| Compound | Symmetry | Case | Method | Density of states within about 0.2 eV of the Fermi level [states/eV per atom] |
|---|---|---|---|---|
| Ta₄Nb₅ | I4/mmm | (100) face, 9.8 Å thick | HSE06 | 0.632 |